DFT results

PdNiGe [P4/nmm], +1.5% uniaxial strain along [110]
functional: PET-OMat-S (machine-learned potential)
lowest optical phonon frequency at Γ (imaginary shown as negative): 89.66 cm⁻¹

ZrLiKF6 [P312]
functional: DFT-HSE06
lowest optical phonon frequency at Γ (imaginary shown as negative): 85.23 cm⁻¹

AlPO4 [P21], -1.2% biaxial strain in the (001) plane
functional: DFT-r2SCAN
lowest optical phonon frequency at Γ (imaginary shown as negative): 48.02 cm⁻¹

Cu4PdSb [F-43m], applied [001]–[110] shear of +3.38%
functional: PET-OMAD-S (machine-learned potential)
lowest optical phonon frequency at Γ (imaginary shown as negative): 17.47 cm⁻¹